DFT results

1. F/Si(100) at a coverage of 13.5 atoms/nm² (starting from the clean p(2×2) buckled-dimer surface), one impact of a neutral 50 eV Ar atom, incident at 55° from the normal, on a line that passes 1.98 Å from F 1.0 Å above the top and 0.81 Å from F 0.9 Å above the top, slab at 0 K: r²SCAN molecular dynamics (remark: not checked against measurements; the slab is thin for this impact; one trajectory, not a mean) kinetic energy of the reflected Ar 9.33 eV, share of its energy that the reflected Ar keeps 18.7 %, exit angle of the reflected Ar (from the normal) 54 degrees, scattering angle of the reflected Ar (from its incident direction) 75 degrees